First-principles data

Compound	Space group	System	Functional	Heat of formation [eV atom⁻¹]
KPd2P2	P4/mmm	no spin	r²SCAN+rVV10	-0.50
Cs2MgGe4	P3m1	-	r2SCAN	-0.12
NbFeSi	Pnma, orthorhombic	-	PBEsol	-0.69
Cs2CaFeHf2F14	Amm2, orthorhombic	-	r²SCAN+U	-3.73
IrTe2I	Pca21	-	r²SCAN+rVV10	-0.35
La2ICl2	C2/m, monoclinic	-	r²SCAN+rVV10	-2.02
Na2MnBr2Cl2	Cmmm, orthorhombic	-	r2SCAN	-1.73
KCu4S4	I4/mmm, tetragonal	-	r2SCAN	-0.43